DFT results

Formula & Symmetry & System & Functional & Result \\
\hline
monoclinic Al2B3N4P & Cm & at 1.5 gigapascals & rev-vdW-DF2 & lattice constant a 22.15 Å; cell parameter along the b axis 2.883 Å; unit-cell edge length c 3.412 Å; ρ 2.647 g/cm^3; average nearest-neighbor distance 1.541 Å; shortest B nearest-neighbour distance 1.391 Å \\
PtPdSe4 & P21/c & +0.8% uniaxial strain along [001] & GGA-PBEsol & lattice constant a 7.724 Å; cell parameter along the b axis 5.732 Å; unit-cell edge length c 5.911 Å; ρ 7.836 g/cm^3; average nearest-neighbor distance 2.426 Å; shortest Se nearest-neighbour distance 2.402 Å \\